| Compound | Space group | Functional | Mean density of states in a window of roughly ±0.2 eV centred on E_F [states/eV per atom] |
|---|---|---|---|
| BMgNi3 | Pm-3m, no. 221 | vdW-DF3-opt1 | 0.739 |